Calculations on Hf₃CaN₄ (space group C2/m, No. 12) with DFT-r2SCAN yield a net magnetization of 0.00 μB per atom.
Calculations on strontium iodide (space group Pbca, No. 61) with HSE06+D3 yield a net magnetization of 0.00 μB per atom.
With DFT-r2SCAN, we obtain for Cs₂GeI₂Cl₄ (space group I4/mmm, No. 139) a net magnetization of 0.00 μB per atom.
With DFT-r2SCAN, we obtain for RuW₃Ta₄ (space group Pmmm, No. 47) a net magnetization of 0.00 μB per atom.
Calculations on SrAg2 (space group Imma) with OFR2 yield a net magnetization of 0.00 μB per atom.
With r²SCAN+U+rVV10, we obtain for NiMgLa₂O₆ (space group C2/m, No. 12) a net magnetization of 0.00 μB per atom.
With r²SCAN+U, we obtain for Au₂SrO₄ (space group I4₁/a, No. 88) a net magnetization of 0.00 μB per atom.
With DFT-r2SCAN, we obtain for ZnY₃S₂ (space group Cmcm, No. 63) a net magnetization of 0.00 μB per atom.
Calculations on ordered Cd₀.₂₅Zn₀.₇₅S (space group P4̄3m, No. 215) with DFT-r2SCAN yield a net magnetization of 0.00 μB per atom.
Calculations on CuPt2S4 (space group P2/m) with DFT-r2SCAN yield a net magnetization of 0.00 μB per atom.
With DFT-HSE06, we obtain for ZnCu₂SiTeSe₃ (space group Cm, No. 8) a net magnetization of 0.00 μB per atom.
With DFT-r2SCAN, we obtain for Sc2PdIn8 (space group P4/mmm) a net magnetization of 0.00 μB per atom.
With DFT-r2SCAN, we obtain for Fe₁₇Tb₂C₂ (space group C2/m, No. 12) (remark: 4f moments left out) a net magnetization of 1.99 μB per atom.
Calculations on CrLiRbO₄ (space group P31c, No. 159) with DFT-r2SCAN yield a net magnetization of 0.00 μB per atom.
With HSEsol, we obtain for Li2MgGeTe4 (space group I-4) a net magnetization of 0.00 μB per atom.
Calculations on PtCuTe₄ (space group P2/m, No. 10) with r²SCAN+rVV10 yield a net magnetization of 0.00 μB per atom.
With DFT-r2SCAN, we obtain for TiGe (space group Pnma, No. 62) a net magnetization of 0.00 μB per atom.
Calculations on CdAg₂SiS₄ (space group Pc, No. 7) with DFT-r2SCAN yield a net magnetization of 0.00 μB per atom.
Calculations on SnRhS (space group P2₁/c, No. 14) with DFT-r2SCAN yield a net magnetization of 0.00 μB per atom.
Calculations on EuVO4 (space group I41/amd) with DFT-r2SCAN (remark: the magnetic order is undecided) yield a net magnetization of 1.00 μB per atom.
Calculations on KSb₂Se₄ (space group P1̄, No. 2) with r²SCAN+rVV10 yield a net magnetization of 0.00 μB per atom.
With DFT-r2SCAN, we obtain for TlZnLi₅ (space group R3m, No. 160) a net magnetization of 0.00 μB per atom.
Calculations on Ti₃Se₂S₄ (space group C2/m, No. 12) with r²SCAN+D4 yield a net magnetization of 0.00 μB per atom.
Calculations on BiNdO₂Cl₂ (space group P4mm, No. 99) with DFT-HSE06 (remark: 4f moments left out) yield a net magnetization of 0.00 μB per atom.
With DFT-r2SCAN, we obtain for Zn₄Ca₂Sr (space group Immm, No. 71) a net magnetization of 0.00 μB per atom.
Calculations on Sr₃Si₂As₄ (space group C2/c, No. 15) with r²SCAN+rVV10 yield a net magnetization of 0.00 μB per atom.
With DFT-r2SCAN, we obtain for wolframite-type scandium niobate (space group P2/c, No. 13) a net magnetization of 0.00 μB per atom.
Calculations on titanium(III) oxyfluoride (space group Pmn2₁, No. 31) with rev-vdW-DF2 (remark: the magnetic order is undecided) yield a net magnetization of 0.33 μB per atom.
With HSE06+D3, we obtain for GaAl(PO4)2 (space group C2) a net magnetization of 0.00 μB per atom.
Calculations on Hf2ZrZnN (space group Cmcm) with DFT-r2SCAN yield a net magnetization of 0.00 μB per atom.
With r²SCAN+rVV10, we obtain for SrIn2Sn2 (space group P-3m1) a net magnetization of 0.00 μB per atom.
With r²SCAN+rVV10, we obtain for Ce(AsO4)F (space group Pnma) a net magnetization of 0.00 μB per atom.